DFT results

| Formula | Symmetry | Theory | Mass per unit volume [g/cm3] | E_hull (compound itself excluded from the hull) [meV atom⁻¹] | Cohesive energy Ec [eV per atom] |
|---|---|---|---|---|---|
| orthorhombic AlAc3S6 | No. 36 | r2SCAN | 5.23 | 5 | 5.44 |